Within DFT-r2SCAN, Nb6IrPt (Pm-3) is found to have an atomic volume of 17.2 Å^3/atom.
monoclinic CuGaMo$_2$O$_8$ (C2/c) was studied in DFT-r2SCAN, where its atomic volume equals 10.6 Å^3/atom.
hexagonal Ba$_3$Mn$_2$HfO$_9$ (P6$_3$/mmc) was studied in r2SCAN+U, where its atomic volume equals 13.3 Å^3/atom.
tetragonal SrRhPtGe$_2$ (P4/nmm) was studied in DFT-r2SCAN, where its atomic volume equals 19.2 Å^3/atom.
hexagonal Nb$_2$Mn$_3$Ni (P6$_3$/mmc) was studied in DFT-r2SCAN, where its atomic volume equals 14.2 Å^3/atom.
triclinic In$_2$CrSnBr$_6$ (P$\bar{1}$) was studied in r2SCAN+U+rVV10, where its atomic volume equals 31.2 Å^3/atom.
Within DFT-r2SCAN, tetragonal La$_5$Ag (P4/mmm) is found to have an atomic volume of 34.9 Å^3/atom.
Within r2SCAN+U, trigonal K$_3$FeV$_2$O$_8$ (P$\bar{3}$m1) is found to have an atomic volume of 14.6 Å^3/atom.